{"formula": "ligand-exchange equilibrium [Rh(H₂O)₆]³⁺ + SO₄²⁻ ⇄ [Rh(SO₄)(H₂O)₅]⁺ + H₂O in aqueous medium", "case": "ligand, in any protonation state: sulfate", "xc": "r2SCAN-D4/SMD//B3LYP-D4 with no outer waters", "remark": "the same calculation in ωB97M-V/SMD missed its lab check; the method's mean absolute error on like measurements is 10.1 log units", "log K for binding at 25 °C": 23.1}
{"formula": "the aqueous equilibrium [Ba(H2O)9]²⁺ + H2PO4⁻ ⇌ [Ba(H2PO4)(H2O)8]⁺ + H2O", "case": "ligand, in any protonation state: phosphate", "xc": "ωB97M-V/SMD//B3LYP-D4 with no outer waters", "remark": "this method missed its lab check; the method's mean absolute error on like measurements is 9.3 log units", "log K for binding at 25 °C": -0.7, "standard reaction Gibbs energy at 25 °C [kJ/mol]": 3.9}
{"formula": "formation of [Ce(C₆H₅O₃)(H₂O)₆]²⁺ and 2 H₂O from [Ce(H₂O)₈]³⁺ and C₆H₅O₃⁻ in aqueous solution", "case": "ligand, in any protonation state: maltolate", "xc": "ωB97M-V/SMD//B3LYP-D4 with no outer waters", "remark": "this method missed its lab check; the method's mean absolute error on like measurements is 9.3 log units", "log K for binding at 25 °C": 15.1, "standard reaction Gibbs energy at 25 °C [kJ/mol]": -86.0}
{"formula": "aqueous ligand substitution ([Au(NO₃)(H₂O)] + NO₃⁻ = [Au(NO₃)₂]⁻ + H₂O)", "case": "ligand, in any protonation state: nitrate", "xc": "PBE0-D3(BJ)/SMD//B3LYP-D4 with 12 explicit outer waters", "remark": "the same calculation in ωB97M-V/SMD missed its lab check; the method's mean absolute error on like measurements is 3.3 log units", "log K for binding at 25 °C": -4.0}